Computed values

β-Ga2O3 (C2/m), C on O's site next to interstitial H, charge 0, spin 1/2, on the O site with 3 Ga at a mean 1.91 Å, about Cs symmetry, nucleus: Ga with 5 O at 1.94 to 2.08 Å and 1 C at 2.09 Å, 2.09 Å from the atom with the most spin, mean of 2 alike by PBEsol on HSE06 geometries (remark: this charge is never the stable one; the isotropic part lacks core polarization) → isotropic ⁶⁹Ga hyperfine coupling a 171 MHz, axial ⁶⁹Ga hyperfine coupling b (A∥ = a + 2b) 23.3 MHz
(110)-oriented rutile TiO2 with a bare surface, reaction Ti* + Hacac(g) → Ti(acac)* + H* (on O) at a top Ti atom (originally bonded to 5 O), A = 1.15 nm² per surface cell by r2SCAN+rVV10 (remark: not checked against measurements; sensitive to the slab's thickness) → reaction energy of the ligand's uptake -2.27 eV
scission of CHNH2* into CNH2* and H* on the (011) face of IrSi terminated by Si (axes b < a < c) by harmonic transition-state theory on r2SCAN+rVV10//rev-vdW-DF2 (remark: the same calculation in rev-vdW-DF2 missed its lab check on barriers) → log10 of the forward rate constant in s⁻¹ (200 °C) 0.5, log10 of the forward rate constant in s⁻¹ (300 °C) 2.9, log10 of the forward rate constant in s⁻¹ (400 °C) 4.5, log10 of the backward rate constant in s⁻¹ (300 °C, per site at unit coverages) 3.3
amorphous indium gallium zinc oxide with an atomic ratio of In:Ga:Zn = 10:1:1, O atom (bonded to 4 In; 3.16 Å from the defect) at an O vacancy (charge +2; the missing O was bonded to 4 In; nearest metals In at 2.3 Å, In at 2.4 Å, In at 2.4 Å, In at 2.8 Å and In at 3.4 Å) by r2SCAN (remark: not checked against measurements; a learned potential made the glass; without the cell's charged background, about 0.2 eV higher per unit of positive charge; with the core hole its sign may differ) → initial-state O 1s binding-energy shift (relative to its element's mean in the defect-free film) 0.47 eV, initial-state O 1s binding-energy shift (relative to the same atom without the defect) 0.21 eV
InGaZnO4 (P2/m), Li on Zn's site next to a vacancy of O, Ga and Zn ordered in rows, charge -1, on the O site with 1 Zn at 1.98 Å and 3 In at 2.15 to 2.17 Å by r2SCAN (remark: the vacancy's electrons may be shared out unevenly) → Bader charge of O (one atom 2.2 Å from the defect's centre) -1.34 e, Bader charge of O (mean over 2 atoms 2.3 Å from the defect's centre) -1.34 e, Bader charge of In (one atom 2.7 Å from the defect's centre) 1.47 e, Bader charge of In (mean over 2 atoms 2.8 Å from the defect's centre) 1.58 e, Bader charge of O (one atom 3.2 Å from the defect's centre) -1.32 e, Bader charge of Zn (mean over 2 atoms 3.4 Å from the defect's centre) 1.32 e
amorphous silicon oxyfluoride (SiOF) whose F atomic fraction is 7% (represented by Si36F8O68), one Kr atom, energetically preferred site in one glass model, centered 3.19 Å from the nearest atom of the unperturbed network, closest approach Kr–O at 3.27 Å, guest at rest by r2SCAN+rVV10 (remark: the glass is a bond-switching model) → harmonic wavenumber of the guest with the glass held still (highest mode) 60 cm-1, harmonic wavenumber of the guest with the glass held still (2nd highest mode) 50 cm-1, harmonic wavenumber of the guest with the glass held still (3rd highest mode) 40 cm-1
the gas-phase dissociative electron attachment e⁻ + SiMe3(NHtBu) → SiMe2(NHtBu) + CH3⁻ by PBE0-D3(BJ)//ωB97X-D3(BJ) (remark: not checked against measurements) → thermochemical threshold energy at 0 K 3.79 eV
(0001) face of SiC (4H polytype) bearing one OH per uppermost Si atom, O atom (in ClMoO2; bonded to Mo; accepting an H bond from O; one of 2 alike) of the adsorbed product of the step O-H* + MoO2Cl2 → O-MoO2Cl* + HCl, adsorbate coverage of 1.02 per nm² by r2SCAN ΔSCF on r2SCAN+rVV10 geometries (remark: its lab check passed, but had no case like this; an idealized termination; the product may have lower forms; less sure, as electrons probably drifted into a level that the hole pulls down) → core-level O 1s binding energy (from the vacuum level of the adsorbate-free surface, calibrated to one measured line) 535.36 eV
amorphous In-Ga-Zn oxide (In:Ga:Zn = 3:1:1), Ga atom (bonded to 4 O; 3.44 Å from the defect) at an O vacancy (charge +2; the missing O was bonded to 2 In and 2 Zn; nearest metals Zn at 2.2 Å, In at 2.4 Å, In at 2.5 Å, Zn at 2.7 Å and Ga at 3.4 Å) by HSE06 on r2SCAN geometries (remark: such values missed their lab check; a learned potential made the glass; the sign means little, as η is near 1) → quadrupole coupling C_Q of ⁷¹Ga -9.1 MHz
the reaction Al(CH3)3* + RhCl(PF3)2* → Al(CH3)3Cl* + Rh(PF3)2* on Rh(111) by r2SCAN+rVV10//rev-vdW-DF2 (remark: this method puts whole depositions too far uphill; a pose with a barely broken bond is lower; the slab's lower magnetic state isn't used) → reaction energy (each species adsorbed separately) 1.58 eV
clean Cu(100), etch step CH3F(g) → CH3 (on 2 Cu) + F (on 2 Cu) (CH3F breaking its C-F bond), A = 1.01 nm² per surface cell by RPBE//r2SCAN+rVV10 (remark: not checked against measurements) → activation barrier (from the adsorbed state) 1.28 eV, transition-state energy (relative to the separated reactants) 1.47 eV, reverse barrier 1.45 eV, overall barrier (largest rise from any state to a later one) 1.47 eV
clean α-Al2O3(0001) surface, C atom (in C3H9Si; bonded to 3 H and Si; C-Si 1.90 Å) of the adsorbed product of the step SiMe3Cl → SiMe3* + Cl*, adsorbate coverage of 0.73 per nm² by r2SCAN ΔSCF on r2SCAN+rVV10 geometries (remark: not checked against measurements; the product may have lower forms) → core-level C 1s binding-energy shift (relative to C bonded to 3 H and Si in gaseous SiMe3Cl) -0.64 eV, initial-state part of the C 1s shift (relative to C bonded to 3 H and Si in gaseous SiMe3Cl) 0.49 eV, final-state (screening) part of the C 1s shift (relative to C bonded to 3 H and Si in gaseous SiMe3Cl) -1.13 eV
surface reaction AlH(CH3)2Cl* + RuCl(CO)3* ⟶ Al(CH3)2Cl* + RuHCl(CO)3* on the Al-terminated RuAl(100) slab by optB88-vdW//rev-vdW-DF2 (remark: the same calculation in rev-vdW-DF2 missed its lab check; no saddle, as the path falls straight to the products) → energy of the proposed path's top above the separately adsorbed reactants 1.12 eV
clean wurtzite ZnO(10-10) surface, ligand transfer O* + Htfac → O-H* + tfac* (tfac = trifluoroacetylacetonate), which hands tfac to a top Zn atom (originally bonded to 3 O), A = 1.34 nm² per surface cell by rev-vdW-DF2//r2SCAN+rVV10 (remark: not checked against measurements) → adsorption energy before reaction (negative if bound) -1.10 eV, reaction energy (from the separated reactants to the product) -1.73 eV, reaction energy (from the separated reactants to the product, in the surface's lowest form found) -2.06 eV
alpha-AlF3(11-20), reaction Al* + F* + SiCl4(g) → AlCl* + SiFCl3(g) at a top Al atom (originally bonded to 5 F), A = 1.39 nm² per surface cell by rev-vdW-DF2//r2SCAN+rVV10 (remark: not checked against measurements) → reaction energy of the ligand's uptake -0.20 eV
reaction Ti(N(CH3)2)* → Ti* + N(CH3)2* on Si-terminated C49-TiSi2(021) (axes a < c < b) by RPBE//rev-vdW-DF2 → activation barrier from the adsorbed reactant 1.72 eV
gamma-TiH (P42/mmc), r2SCAN structure by PBEsol + Boltzmann transport with a constant relaxation time (remark: the same calculation in r2SCAN missed its lab check on Hall coefficients for a constant mean free path; the lattice has imaginary phonons at 295 K in one or more functionals; a component's sign depends on the scattering that is assumed; so anisotropic that a polycrystal's value can lie far from the mean) → ordinary weak-field Hall coefficient at 295 K (negative if electron-like) (field along a) -1.29 ×10⁻¹⁰ m³/C, ordinary weak-field Hall coefficient at 295 K (negative if electron-like) (field along c) -0.458 ×10⁻¹⁰ m³/C, ordinary weak-field Hall coefficient at 295 K (negative if electron-like) (averaged over directions) -1.01 ×10⁻¹⁰ m³/C
N_O in a-HfO2 between platinum electrodes with (111) surfaces, 0.9 Å from the outermost atomic plane of the electrode at interface 1, coordinated by 2 Hf and 1 Pt, 9.9×10¹³ cm⁻² by LAK (remark: one site in one model; the defect moves or rebonds away from this site; includes a wider rearrangement of the stack; run without spin; not checked against measurements) → formation energy at the electrode's Fermi level (against N2 molecules and O2 molecules) 3.31 eV
TaAl3 (tantalum trialuminide) (I4/mmm, No. 139), D022 structure, in tension along [001], other stresses relaxed by RPBE → true tensile stress (at 15% tensile strain) 24.9 GPa
gaseous Mo(PF3)4, name: tetrakis(trifluorophosphine)molybdenum by ωB97X-D3(BJ) → shortest Mo-P distance (center to ligand) 2.205 Å, longest Mo-P distance (center to ligand) 2.332 Å, smallest P-Mo-P angle 88 degrees, largest P-Mo-P angle 180 degrees
hydroxylated monoclinic ZrO2 (-111) surface with a bridging OH density of 4.5 nm⁻², reaction O-[C4H12NSi]* + HfCl4 → O-HfCl3* + [C4H12NSi]Cl* at a full inhibitor layer of bis(dimethylamino)dimethylsilane (bound by SiMe2(NMe2)2 + H* → SiC4H12N* + C2H7N; 2.3 per nm²), less one molecule per cell,, 1.33 nm² slab cell, gas phase at 10 Pa by transition-state theory on optB88-vdW//r2SCAN+rVV10 (remark: not checked against measurements; with estimated vibrations) → log10 of the rate constant of the reaction from the adsorbed state in s⁻¹ (250 °C) -11.1
solid Al(iPr-guan)(NMe2)2, molecular crystal, space group P21/c, Z = 4 in the primitive cell by rev-vdW-DF2 → mean Al-N bond length 1.875 Å, shortest intermolecular H-H contact 2.27 Å, shortest intermolecular C-H contact 2.85 Å, shortest intermolecular C-C contact 3.49 Å
thermal ALD of Al3Ti on Al-terminated Al3Ti(110) from Ti(N(CH3)2)3Cp, then AlI3, then H2, doses: 10 Pa for 2 s then 100 Pa for 10 s then 100 Pa for 10 s, with 5 s purges by a mean-field microkinetic model on rev-vdW-DF2 (worse than guessing on published processes) (remark: this model missed its lab check; the model has no sink for the precursor's carbon, so any that stays limits growth; saturation is unsure, as dense layers rebuild the surface; no growth of Al3Ti, with solid TiC favoured; that may be false, as this functional puts deposition too far uphill; not yet steady) → net Al growth per cycle (100 °C) -0.019 atoms/nm², net Ti growth per cycle (100 °C) 0.00 atoms/nm², net Al growth per cycle (200 °C) -0.0053 atoms/nm², net Ti growth per cycle (200 °C) 0.00 atoms/nm²
atomic Cl adsorbed on Si-terminated MnP-type RhSi(011) (axes b < a < c) by r2SCAN+rVV10//rev-vdW-DF2 (remark: the same calculation in rev-vdW-DF2 missed its lab check) → adsorption energy (negative if bound) -3.73 eV, formation energy (against HCl(g) and H2(g)) -1.46 eV